| crystal | symmetry | system | method | remark | result |
|---|---|---|---|---|---|
| Mg₂MnGaN₄ | No. 31 | neutral N vacancy (site 2 of 3), 32-atom supercell | DFT-HSE06 | - | calculated widest gap near the Fermi level 0.782 eV; calculated gap between filled and empty levels 0.782 eV; net spin moment of the cell 9 μB; largest spin moment on one atom 2.514 μB |
| Hg₃STe₂ | No. 44 | - | DFT-PBEsol | - | bulk modulus 46 GPa |
| HfTiSnS₆ | - | neutral Ti-on-Hf antisite defect in a sheet, 36-atom supercell | SG4 | doubtful | electron affinity 5.80 eV |
| H2Cu3O2F4 | P21/c | neutral Cu vacancy (site 2 of 2), 44-atom cell, from the pure elements | SevenNet-l3i5 (machine-learned potential) | not the ground state | formation energy 2.26 eV |
| InMnGaF₆ (112̄0) surface | No. 149 | thickness t = 10.9 Å | HISS | - | electron affinity 2.26 eV |
| AuAl₇ | No. 225 | In-on-Al substitution (next to 12 Al), on 1 of 56 sublattice sites | r2SCAN+rVV10 | doubtful | density of states within about 0.4 eV of the Fermi level 0.340 states/eV per atom |
| Ag₅Al | No. 123 | neutral Al vacancy, 24-atom supercell | r2SCAN+D3(BJ)-ATM | doubtful | density of states within about 0.4 eV of the Fermi level 0.299 states/eV per atom |
| SrCl4 | P-1 | (100) surface, 5.1 Å film | DFT-r2SCAN | - | surface energy 0.17 J/m² |
| nickel selenate | No. 63 | Te-on-Se substitution, on 1 of 6 sublattice sites | DFT-PBEsol | - | net spin moment of the cell 12 μB; largest spin moment on one atom 1.560 μB |
| MgCd4O5 | I-4 | - | mTASK | - | hole mass (harmonic mean over directions) 0.776 m_e |
| TiPt3Cu2 | P2/m | - | DFT-r2SCAN | - | lattice constant a 3.934 Å; lattice constant b 3.609 Å; lattice constant c 6.222 Å; density 15.06 g/cm³; mean distance to the nearest neighbour 2.667 Å; mean distance from Cu to its 12 nearest neighbours 2.708 Å |
| Ti₄CrN₅ | No. 166 | O-on-N substitution (site 3 of 3), dopant: O, 6.67% | PBEsol+DMFT | - | largest lasting moment of a d shell in the paramagnet 2.278 μB; largest instantaneous moment of a d shell 2.671 μB |
| ordered In₀.₅Al₀.₅As₀.₂₅Sb₀.₇₅ | No. 6 | neutral In vacancy (next to 4 Sb), 32-atom supercell, elemental reference states | DFT (LDA) | doubtful: it includes the strain energy of another functional's geometry | formation energy 2.33 eV |
| FeNi₄Al₃ | No. 65 | - | HISS | not the ground state | density of states within about 0.4 eV of the Fermi level 0.227 states/eV per atom; spin polarisation near the Fermi level -5.67 %; largest spin moment on one atom 3.375 μB |
| FrNa₂Li₂CuP₂ | No. 12 | - | BEEF-vdW | - | hole mass (harmonic mean over directions) 0.678 m_e |
| Pd2CuSn4 | R-3m | - | DFT-PBEsol | without LO-TO splitting | highest zone-center phonon frequency 223 cm⁻¹ |